HSE06 run on hexagonal Li3FeSi2O7 (space group P63) finished: calculated bandgap = 4.09 eV